DFT results

r2SCAN+rVV10 predicts that a Cr-for-Mo substitution in rhombohedral molybdenum(IV) sulfide has a net atomic charge of Cr from Bader analysis, defect charge state 0 of 1.20 e and a net atomic charge of Cr from Bader analysis, defect charge state -1 of 1.25 e.
r²SCAN gives interstitial Cr in 3C-SiC [F-43m] a net atomic charge of Cr from Bader analysis, defect charge state +3 of 1.09 e, a net atomic charge of Cr from Bader analysis, defect charge state +2 of 0.93 e and a net atomic charge of Cr from Bader analysis, defect charge state +1 of 0.77 e.
r2SCAN+rVV10 predicts that a Cr-for-As substitution in alpha-arsenic(III) telluride (4i lattice site, nearest-neighbour shell of 6 Te atoms, mean separation 2.87 Å) has a net atomic charge of Cr from Bader analysis, defect charge state 0 of 1.00 e.
r2SCAN+rVV10 gives a top Cr atom (originally bonded to 5 O) carrying 3 acac (the surface has 3 H on its O atoms) on bare Cr2O3(01-12) (1.32 nm² cell) (remark: a state may be metastable; crowded by its periodic images) a Bader charge q of the chromium atom of 1.91 e, a Σq_Bader over the ligands of -1.91 e, a Δz(Cr), outward positive of 2.52 Å, a shortest bond distance from the Cr atom to the surface of 2.02 Å and a residual coordination number of the Cr atom to the surface of 1.
r2SCAN+rVV10 gives a Cr-for-Al substitution in zinc-blende aluminium antimonide a net atomic charge of Cr from Bader analysis, defect charge state +1 of 0.81 e, a net atomic charge of Cr from Bader analysis, defect charge state 0 of 0.79 e, a net atomic charge of Cr from Bader analysis, defect charge state -1 of 0.73 e and a net atomic charge of Cr from Bader analysis, defect charge state -2 of 0.59 e.
r²SCAN gives a Cr interstitial defect in hafnium dioxide [Pca21, no. 29] (remark: this charge state isn't settled) a net atomic charge of Cr from Bader analysis, defect charge state +6 of 2.20 e.